Computed values

| Crystal | Symmetry | System | Functional | Remark | Result |
|---|---|---|---|---|---|
| InAl5P2As4 | No. 25 | under biaxial strain of +2.4% in the (010) plane, other dimensions fixed | PET-OMat-S (machine-learned potential) | - | energy relative to the unstrained cell 13.21 meV/atom; mean in-plane stress, positive in tension 3.584 GPa |
| magnesium vanadium oxide (MgV2O4) | No. 74 | [100]–[001] shear strain: +4.5% | PET-OMat-S (machine-learned potential) | - | energy relative to the unstrained cell 6.881 meV/atom; shear stress 4.031 GPa |
| ordered Ga0.5Al0.5Sb | No. 160 | uniaxial strain ε = -0.75% along [0001] | SevenNet-l3i5 (machine-learned potential) | - | energy relative to the unstrained cell 0.283 meV/atom; uniaxial stress, positive in tension -0.403 GPa |
| ordered In0.5Ga0.5Se0.75Te0.125S0.125 | No. 38 | uniaxial strain ε = +1% along [010] | PET-OMAD-S (machine-learned potential) | - | energy relative to the unstrained cell 0.264 meV/atom; uniaxial stress, positive in tension 0.308 GPa |
| alpha-AlF3 | No. 167 | [1-100]–[11-20] shear strain: +0.75% | DFT-PBEsol | - | energy relative to the unstrained cell 0.147 meV/atom; shear stress 0.568 GPa |
| ordered Hf0.25Zr0.25Ti0.5O2 | No. 6 | uniaxial strain ε = +1.5% along [010] | MACE-MPA-0 (machine-learned potential) | - | energy relative to the unstrained cell 0.891 meV/atom; uniaxial stress, positive in tension 1.630 GPa |
| Fe-Co-Pt-Ni compound FeCoPtNi | No. 47 | +2% strain along the [010] axis, no transverse cell relaxation | EAM (force field) | - | energy relative to the unstrained cell 3.096 meV/atom; uniaxial stress, positive in tension 4.186 GPa |
| Ge2PbC3 | P3m1 | -2.25% uniaxial strain along [0001], other dimensions held | MACE-MPA-0 (machine-learned potential) | doubtful: it relaxed to a cell whose proportions differ from the given one's by over 8% | energy relative to the unstrained cell 3.209 meV/atom; uniaxial stress, positive in tension -3.343 GPa |